Simulation summary

We ran r2SCAN ΔSCF on r2SCAN+rVV10 geometries on a surface Ir atom (bonded to H and 9 Ir; level with the adsorbate-free surface's top heavy atom) beside the adsorbed product of the step Me* → CH2* + H* (earlier: Me is adsorbed alone) on clean Ir(111) surface (coverage 0.98 per nm²) (remark: the product may have lower forms) and found that its BE(Ir 4f7/2) relative to the Fermi edge with single-line experimental calibration is 60.36 eV, its EB(Ir 4f7/2) − EB(substrate Ir 4f7/2) is -0.45 eV, its initial-state component of the Ir 4f7/2 binding energy shift with respect to the substrate line is -0.47 eV and its screening component of the substrate-referenced iridium 4f7/2 binding-energy shift is 0.02 eV.